DFT results

At the DD-RSH-CAM level, a Ce substitutional on Ga in GaInZnO$_{4}$ in R3m, #160 (remark: less sure for a partly filled d or f shell; the host's gap may be too wide; not checked against measurements) shows a (+/0) thermodynamic transition level above the valence band edge of 3.85 eV and a (+/0) thermodynamic transition level below the conduction band edge of 0.62 eV.